[r2SCAN] SiO2 (C222) (remark: signs depend on the cell's orientation): r41^ion = 0.01 pm/V, r63^ion = -0.06 pm/V, r52^ion = -0.03 pm/V
[r²SCAN and r²SCAN+rVV10] Zr2Se3S3 (Pm, #6) (remark: signs depend on the cell's orientation): r11^ion = 0.46 pm/V, r51^ion = -0.01 pm/V, r13^ion = -0.12 pm/V, r31^ion = 0.16 pm/V, r33^ion = 0.45 pm/V, r53^ion = 0.10 pm/V